DFT results

crystal & system & functional & remark & result \\
\hline
clean (110) surface of molybdenum & reaction Mo(NMe2)4 → C8H23MoN4* + H* (by C-H scission; Mo(NMe2)4 = tetrakis(dimethylamido)molybdenum) at a full inhibitor layer of butanethiol (bound by BuSH → C4H9S* + ½ H2; 5.9 per nm²), A = 1.54 nm², P = 10 Pa & transition-state theory on rev-vdW-DF2//r²SCAN+rVV10 & not checked against measurements; a structure isn't fully relaxed; from a constrained structure, not a true saddle; its electronic state is in doubt; the inhibitors move aside, over an unknown barrier; with estimated vibrations & activation energy for reaction out of the adsorbed state from the Arrhenius equation at 250 °C 7.00 eV; log10 of the forward rate constant from the adsorbed state (s⁻¹) at 250 °C -58.1; decadic logarithm of the reaction probability per incident molecule at 250 °C -73.8 \\
non-crystalline TiO2 with 4.1 surface OH groups per square nanometer & reaction O-H* + Si(nPr)(OMe)3 → O-Si(nPr)(OMe)2* + MeOH (Si(nPr)(OMe)3 = trimethoxy(propyl)silane), A = 1.46 nm², P = 10 Pa & transition-state theory on HSE06-D3(BJ)//r²SCAN+rVV10 & r2SCAN+rVV10 missed its lab check on sticking probabilities; one patch of a glass that a learned potential made; the saddle covers only part of the step; the saddle may be that of another motion; with estimated vibrations & activation energy for reaction out of the adsorbed state from the Arrhenius equation at 250 °C 0.61 eV; log10 of the forward rate constant from the adsorbed state (s⁻¹) at 250 °C 4.9; base-10 logarithm of the reverse rate coefficient in s⁻¹ at 250 °C 12.3; decadic logarithm of the reaction probability per incident molecule at 250 °C -2.3 \\
bare W(110) & reaction [C6H5N]H* + Hf(OiPr)4 → [C6H5N]Hf(OiPr)3* + iPrOH (Hf(OiPr)4 = tetraisopropoxohafnium) at a full inhibitor layer of aniline (bound by aniline → C6H6N* + ½ H2; 2.0 per nm²), 1.48 nm² cell, gas at 10 Pa & transition-state theory on optB88-vdW//r²SCAN+rVV10 & not checked against measurements; with estimated vibrations & activation energy for reaction out of the adsorbed state from the Arrhenius equation at 250 °C 0.72 eV; log10 of the forward rate constant from the adsorbed state (s⁻¹) at 250 °C 6.1; base-10 logarithm of the reverse rate coefficient in s⁻¹ at 250 °C 11.7; decadic logarithm of the reaction probability per incident molecule at 250 °C 0.0 \\
non-crystalline Al2O3 with 7.2 surface OH groups per square nanometer & reaction O-H* + Ru(tmm)(CO)3 → O-Ru(CO)3(tmm·H)* (Ru(tmm)(CO)3 = tricarbonyl(trimethylenemethane)ruthenium) at a full inhibitor layer of (dimethylamino)trimethylsilane (bound by SiMe3(NMe2) + H* → SiC3H9* + C2H7N; 2.7 per nm²), A = 1.11 nm², P = 10 Pa & transition-state theory on HSE06-D3(BJ)//r²SCAN+rVV10 & not checked against measurements; one patch of a glass that a learned potential made; the slab has a lower form; with estimated vibrations & activation energy for reaction out of the adsorbed state from the Arrhenius equation at 250 °C 2.79 eV; log10 of the forward rate constant from the adsorbed state (s⁻¹) at 250 °C -14.9; base-10 logarithm of the reverse rate coefficient in s⁻¹ at 250 °C 5.2; log₁₀ of the forward reaction rate per surface site (s⁻¹) at 250 °C, back reaction ignored -22.7 \\
non-crystalline SiO2 with 4.1 surface OH groups per square nanometer & reaction [C4H11O2Si]* + Ru(tmm)(CO)3 → [C4H11O2Si]Ru(tmm)(CO)2* + CO (Ru(tmm)(CO)3 = tricarbonyl(trimethylenemethane)ruthenium) at a full inhibitor layer of butyltrihydroxysilane (bound by Si(nBu)(OH)3 + H* → SiC4H11O2* + H2O; 2.8 per nm²), A = 1.45 nm², P = 10 Pa & transition-state theory on r²SCAN+rVV10 & not checked against measurements; an unconfirmed saddle; one patch of a glass that a learned potential made; the slab has a lower form; with estimated vibrations & activation energy for reaction out of the adsorbed state from the Arrhenius equation at 250 °C 1.67 eV; log10 of the first-order pre-exponential factor for reaction of the adsorbed species in s⁻¹ at 250 °C 11.9; log10 of the forward rate constant from the adsorbed state (s⁻¹) at 250 °C -4.2; base-10 logarithm of the reverse rate coefficient in s⁻¹ at 250 °C 9.0; decadic logarithm of the reaction probability per incident molecule at 250 °C -16.3 \\
non-crystalline HfO2 with 6.7 surface OH groups per square nanometer & reaction O-H* + Ru(tmm)(CO)3 → O-Ru(CO)3(tmm·H)* (Ru(tmm)(CO)3 = tricarbonyl(trimethylenemethane)ruthenium) at a full inhibitor layer of 3-hexyne (bound by hexyne + H* → C6H11*; 2.5 per nm²), less one molecule per cell,, A = 1.19 nm², P = 10 Pa & transition-state theory on HSE06-D3(BJ)//r²SCAN+rVV10 & not checked against measurements; from a constrained structure, not a true saddle; one patch of a glass that a learned potential made; the true top may be higher; with estimated vibrations & activation energy for reaction out of the adsorbed state from the Arrhenius equation at 250 °C 1.45 eV; log10 of the forward rate constant from the adsorbed state (s⁻¹) at 250 °C -2.1; base-10 logarithm of the reverse rate coefficient in s⁻¹ at 250 °C 5.5; log₁₀ of the forward reaction rate per surface site (s⁻¹) at 250 °C, back reaction ignored -7.8 \\
clean (0001) surface of ruthenium & reaction [C2H2N3]H* + Hf(NMe2)4 → [C2H2N3]Hf(NMe2)3* + HNMe2 (Hf(NMe2)4 = tetrakis(dimethylamido)hafnium) at a full inhibitor layer of 1,2,4-triazole (bound by triazole → C2H3N3*; 3.8 per nm²), less one molecule per cell,, A = 1.57 nm², P = 10 Pa & transition-state theory on rev-vdW-DF2//r²SCAN+rVV10 & not checked against measurements; from a constrained structure, not a true saddle; the top may be a constrained point on the way into the layer; with estimated vibrations & activation energy for reaction out of the adsorbed state from the Arrhenius equation at 250 °C 0.05 eV; log10 of the forward rate constant from the adsorbed state (s⁻¹) at 250 °C 8.5; base-10 logarithm of the reverse rate coefficient in s⁻¹ at 250 °C 7.3; decadic logarithm of the reaction probability per incident molecule at 250 °C -3.9 \\
clean (111) surface of copper & reaction Ru(EtCp)2 → C14H17Ru* + H* (by C-H scission; Ru(EtCp)2 = bis(ethylcyclopentadienyl)ruthenium) at a full inhibitor layer of pivalic acid (bound by tBuCOOH → C5H9O2* + ½ H2; 3.4 per nm²), less one molecule per cell,, A = 1.48 nm², P = 10 Pa & transition-state theory on rev-vdW-DF2//r²SCAN+rVV10 & not checked against measurements; the inhibitors move aside, over an unknown barrier; with estimated vibrations & activation energy for reaction out of the adsorbed state from the Arrhenius equation at 250 °C 0.98 eV; log10 of the forward rate constant from the adsorbed state (s⁻¹) at 250 °C 4.4; base-10 logarithm of the reverse rate coefficient in s⁻¹ at 250 °C 6.7; decadic logarithm of the reaction probability per incident molecule at 250 °C -11.2 \\
clean (100)-oriented TiN surface & reaction [C4H10O3P]* + Mo(cht)(CO)3 → [C4H10O3P]Mo(cht)(CO)2* + CO (Mo(cht)(CO)3 = tricarbonyl(cycloheptatriene)molybdenum) at a full inhibitor layer of butylphosphonic acid (bound by BuPO3H2 → PC4H10O3* + ½ H2; 5.6 per nm²), less one molecule per cell,, A = 1.78 nm², P = 10 Pa & transition-state theory on rev-vdW-DF2//r²SCAN+rVV10 & not checked against measurements; a higher saddle may lie on the way; a spectator ligand has slipped on or left its metal; its electronic state is in doubt; with estimated vibrations & activation energy for reaction out of the adsorbed state from the Arrhenius equation at 250 °C 3.74 eV; log10 of the forward rate constant from the adsorbed state (s⁻¹) at 250 °C -25.2 \\
disordered RuO2 layer on Ru(0001), with 3.8 OH per nm² (a model of ruthenium's native oxide) & reaction WF6 → WF5* + F* (with further changes of bonds), 1.57 nm² cell, gas at 10 Pa & transition-state theory on optB88-vdW//r²SCAN+rVV10 & r2SCAN+rVV10 missed its lab check on sticking probabilities; includes a rearrangement of the surface; its electronic state is in doubt; one patch of a glass that a learned potential made & activation energy for reaction out of the adsorbed state from the Arrhenius equation at 250 °C 0.51 eV; log10 of the forward rate constant from the adsorbed state (s⁻¹) at 250 °C 8.5; log₁₀ of the forward reaction rate per surface site (s⁻¹) at 250 °C, back reaction ignored 3.6 \\
amorphous Si3N4 with 4.3×10¹⁴ cm⁻² NH2 and 4.3×10¹⁴ cm⁻² NH & reaction N-H* + HfCl4 → N-HfCl3* + HCl at a full inhibitor layer of benzenethiol (bound by PhSH + NH2* → C6H5S* + NH3; 3.4 per nm²), A = 1.16 nm², P = 10 Pa & transition-state theory on optB88-vdW//r²SCAN+rVV10 & not checked against measurements; its edge-sharing tetrahedra may be unusually reactive; one patch of a glass that a learned potential made; the slab has a lower form; with estimated vibrations & activation energy for reaction out of the adsorbed state from the Arrhenius equation at 250 °C 1.65 eV; log10 of the forward rate constant from the adsorbed state (s⁻¹) at 250 °C -5.1; base-10 logarithm of the reverse rate coefficient in s⁻¹ at 250 °C 12.1; decadic logarithm of the reaction probability per incident molecule at 250 °C -17.0 \\